Computed values

Br3 C1 Th2 in C2/m, no. 12 by r2SCAN+rVV10 shifted to the HSE06 gap => refractive index n (λ → ∞) 2.81, high-frequency dielectric constant 7.87, refractive index at 589 nm 2.17, birefringence in the long-wavelength limit 0.155, birefringence at a wavelength of 589 nm 0.657, energy at which direct absorption first reaches 1 per micrometre 0.84 eV
Fe1 Mo1 Sn1 in F4̄3m, no. 216 by r2SCAN shifted to the HSE06 gap => refractive index n (λ → ∞) 5.58, high-frequency dielectric constant 31.1, refractive index at 589 nm 4.41, energy at which direct absorption first reaches 1 per micrometre 1.19 eV, calculated absorption onset relative to the band gap 0.62 eV, energy at which direct absorption first reaches 10 per micrometre 1.49 eV
Mg1 Sb2 Se4 in Cmc2₁, no. 36 by r2SCAN+rVV10 shifted to the HSE06 gap => refractive index n (λ → ∞) 3.22, high-frequency dielectric constant 10.3, refractive index at 589 nm 4.03, birefringence in the long-wavelength limit 0.331, birefringence at a wavelength of 589 nm 0.728, energy at which direct absorption first reaches 1 per micrometre 1.77 eV
Ca2 Np1 O5 in Cmcm, no. 63 by r2SCAN shifted to the HSE06 gap => refractive index n (λ → ∞) 1.86, high-frequency dielectric constant 3.46, refractive index at 589 nm 1.90, birefringence in the long-wavelength limit 0.101, birefringence at a wavelength of 589 nm 0.096, Abbe number 31
Hf2 K2 Mn1 Se6 in C2/m, no. 12 by r2SCAN+rVV10 shifted to the HSE06 gap => refractive index n (λ → ∞) 2.52, high-frequency dielectric constant 6.35, refractive index at 589 nm 2.87, birefringence in the long-wavelength limit 0.316, birefringence at a wavelength of 589 nm 0.621, energy at which direct absorption first reaches 1 per micrometre 2.24 eV
Cu2 K3 Na1 P2 in Pm, no. 6 by r2SCAN shifted to the HSE06 gap => refractive index n (λ → ∞) 2.50, high-frequency dielectric constant 6.27, refractive index at 589 nm 3.22, birefringence in the long-wavelength limit 0.499, birefringence at a wavelength of 589 nm 1.471, energy at which direct absorption first reaches 1 per micrometre 2.00 eV
Ba2 Cr1 O6 U1 in Fm3̄m, no. 225 by r2SCAN+U shifted to the HSE06 gap => refractive index n (λ → ∞) 2.12, high-frequency dielectric constant 4.48, refractive index at 589 nm 2.17, Abbe number 30, energy at which direct absorption first reaches 1 per micrometre 4.40 eV, calculated absorption onset relative to the band gap 0.60 eV
Ba1 O8 Se2 Sr1 in R3̄, no. 148 by r2SCAN shifted to the HSE06 gap => refractive index n (λ → ∞) 1.71, high-frequency dielectric constant 2.91, refractive index at 589 nm 1.72, birefringence in the long-wavelength limit 0.011, birefringence at a wavelength of 589 nm 0.012, Abbe number 57
C4H4Mn3O10P2 in P-1 by r2SCAN+U+rVV10 shifted to the HSE06 gap => refractive index n (λ → ∞) 1.70, high-frequency dielectric constant 2.89, refractive index at 589 nm 1.72, birefringence in the long-wavelength limit 0.075, birefringence at a wavelength of 589 nm 0.082, Abbe number 50
barium carbonate in R3m, no. 160 by r2SCAN shifted to the HSE06 gap => refractive index n (λ → ∞) 1.67, high-frequency dielectric constant 2.78, refractive index at 589 nm 1.68, birefringence in the long-wavelength limit 0.156, birefringence at a wavelength of 589 nm 0.164, Abbe number 62 [experimental value: BaCO3 (aragonite type, Pnma): refractive index = 1.62 (average over the principal directions); BaCO3 (witherite, Pnma): size of the birefringence = 0.148 (single crystal, at 589 nm)]
Ba2 Cs3 Se6 U1 in C2/m, no. 12 by r2SCAN+rVV10 shifted to the HSE06 gap => refractive index n (λ → ∞) 2.18, high-frequency dielectric constant 4.74, refractive index at 589 nm 2.36, birefringence in the long-wavelength limit 0.048, birefringence at a wavelength of 589 nm 0.075, energy at which direct absorption first reaches 1 per micrometre 2.49 eV
C₁₃H₆CrO₅ in P1̄, no. 2 by r2SCAN+rVV10 shifted to the HSE06 gap => refractive index n (λ → ∞) 2.02, high-frequency dielectric constant 4.07, refractive index at 589 nm 2.58, birefringence in the long-wavelength limit 0.197, birefringence at a wavelength of 589 nm 1.290, energy at which direct absorption first reaches 1 per micrometre 2.02 eV
Ba1 Ga1 N1 O1 in Pca2₁, no. 29 by r2SCAN shifted to the HSE06 gap => refractive index n (λ → ∞) 2.10, high-frequency dielectric constant 4.42, refractive index at 589 nm 2.17, birefringence in the long-wavelength limit 0.089, birefringence at a wavelength of 589 nm 0.098, Abbe number 23
CH7N7O4 in P-1 by r2SCAN+rVV10 shifted to the HSE06 gap => refractive index n (λ → ∞) 1.71, high-frequency dielectric constant 2.92, refractive index at 589 nm 1.75, birefringence in the long-wavelength limit 0.402, birefringence at a wavelength of 589 nm 0.454, Abbe number 23
F7 Na3 Np1 in Cm, no. 8 by r2SCAN shifted to the HSE06 gap => refractive index n (λ → ∞) 1.42, high-frequency dielectric constant 2.03, refractive index at 589 nm 1.43, birefringence in the long-wavelength limit 0.019, birefringence at a wavelength of 589 nm 0.021, Abbe number 74
Ba1 Co1 H6 Li1 in P312, no. 149 by r2SCAN shifted to the HSE06 gap => refractive index n (λ → ∞) 1.91, high-frequency dielectric constant 3.64, refractive index at 589 nm 1.96, birefringence in the long-wavelength limit 0.035, birefringence at a wavelength of 589 nm 0.039, Abbe number 24
Ba3NI3 in C2/m by r2SCAN+rVV10 shifted to the HSE06 gap => refractive index n (λ → ∞) 2.03, high-frequency dielectric constant 4.10, refractive index at 589 nm 2.12, birefringence in the long-wavelength limit 0.069, birefringence at a wavelength of 589 nm 0.099, Abbe number 14
Ba12 Cl5 F19 in P6̄2m, no. 189 by r2SCAN shifted to the HSE06 gap => refractive index n (λ → ∞) 1.62, high-frequency dielectric constant 2.62, refractive index at 589 nm 1.63, birefringence in the long-wavelength limit 0.006, birefringence at a wavelength of 589 nm 0.006, Abbe number 68
EuSbO2I in Cmcm by r2SCAN shifted to the HSE06 gap => refractive index n (λ → ∞) 2.18, high-frequency dielectric constant 4.77, refractive index at 589 nm 2.38, birefringence in the long-wavelength limit 0.060, birefringence at a wavelength of 589 nm 0.066, energy at which direct absorption first reaches 1 per micrometre 2.26 eV
CsNiScF6 in Imma by r2SCAN+U shifted to the HSE06 gap => refractive index n (λ → ∞) 1.49, high-frequency dielectric constant 2.23, refractive index at 589 nm 1.50, birefringence in the long-wavelength limit 0.024, birefringence at a wavelength of 589 nm 0.026, Abbe number 74
Ag3Fe(AsO4)2 in C2/m by r2SCAN+U shifted to the HSE06 gap => refractive index n (λ → ∞) 2.04, high-frequency dielectric constant 4.18, refractive index at 589 nm 2.13, birefringence in the long-wavelength limit 0.031, birefringence at a wavelength of 589 nm 0.036, energy at which direct absorption first reaches 1 per micrometre 2.93 eV
K1 Se4 Tl2 U1 in P2/m, no. 10 by r2SCAN+rVV10 shifted to the HSE06 gap => refractive index n (λ → ∞) 2.83, high-frequency dielectric constant 8.01, refractive index at 589 nm 3.19, birefringence in the long-wavelength limit 0.528, birefringence at a wavelength of 589 nm 0.548, energy at which direct absorption first reaches 1 per micrometre 1.23 eV
RhGeTe in Pbca by r2SCAN shifted to the HSE06 gap => refractive index n (λ → ∞) 4.50, high-frequency dielectric constant 20.3, refractive index at 589 nm 4.90, birefringence in the long-wavelength limit 0.510, birefringence at a wavelength of 589 nm 0.599, energy at which direct absorption first reaches 1 per micrometre 1.27 eV
Cr2 Li2 N8 O1 Sr6 in P1̄, no. 2 by r2SCAN shifted to the HSE06 gap => refractive index n (λ → ∞) 2.35, high-frequency dielectric constant 5.52, refractive index at 589 nm 2.53, birefringence in the long-wavelength limit 0.045, birefringence at a wavelength of 589 nm 0.068, Abbe number 8.0
Ba3Ga2Te6 in C2/c by r2SCAN+rVV10 shifted to the HSE06 gap => refractive index n (λ → ∞) 2.66, high-frequency dielectric constant 7.06, refractive index at 589 nm 3.02, birefringence in the long-wavelength limit 0.066, birefringence at a wavelength of 589 nm 0.089, energy at which direct absorption first reaches 1 per micrometre 2.32 eV
Cl6 K1 Pu1 Zn1 in P3̄1c, no. 163 by r2SCAN+rVV10 shifted to the HSE06 gap => refractive index n (λ → ∞) 1.66, high-frequency dielectric constant 2.76, refractive index at 589 nm 1.68, birefringence in the long-wavelength limit 0.040, birefringence at a wavelength of 589 nm 0.044, Abbe number 51
KGdMgS3 in P21/m by r2SCAN+rVV10 shifted to the HSE06 gap => refractive index n (λ → ∞) 2.05, high-frequency dielectric constant 4.20, refractive index at 589 nm 2.13, birefringence in the long-wavelength limit 0.110, birefringence at a wavelength of 589 nm 0.132, Abbe number 17
KMn(SO4)2 in P-1 by r2SCAN+U shifted to the HSE06 gap => refractive index n (λ → ∞) 1.69, high-frequency dielectric constant 2.87, refractive index at 589 nm 1.74, birefringence in the long-wavelength limit 0.156, birefringence at a wavelength of 589 nm 0.200, Abbe number 14
C₂₈H₂₄N₂O₄S₄ in P1̄, no. 2 by r2SCAN+rVV10 shifted to the HSE06 gap => refractive index n (λ → ∞) 2.13, high-frequency dielectric constant 4.56, birefringence in the long-wavelength limit 1.073, birefringence at a wavelength of 589 nm 1.023, energy at which direct absorption first reaches 1 per micrometre 1.94 eV, calculated absorption onset relative to the band gap 0.21 eV
Ba2 Ga1 S5 Sc1 in Cmc2₁, no. 36 by r2SCAN+rVV10 shifted to the HSE06 gap => refractive index n (λ → ∞) 2.32, high-frequency dielectric constant 5.39, refractive index at 589 nm 2.44, birefringence in the long-wavelength limit 0.057, birefringence at a wavelength of 589 nm 0.072, Abbe number 14
trirubidium hydrogen diselenate in C2/c, no. 15 by r2SCAN shifted to the HSE06 gap => refractive index n (λ → ∞) 1.60, high-frequency dielectric constant 2.57, refractive index at 589 nm 1.62, birefringence in the long-wavelength limit 0.047, birefringence at a wavelength of 589 nm 0.049, Abbe number 60
F6 Ga1 In1 in P3̄1c, no. 163 by r2SCAN shifted to the HSE06 gap => refractive index n (λ → ∞) 1.48, high-frequency dielectric constant 2.18, refractive index at 589 nm 1.49, birefringence in the long-wavelength limit 0.005, birefringence at a wavelength of 589 nm 0.005, Abbe number 85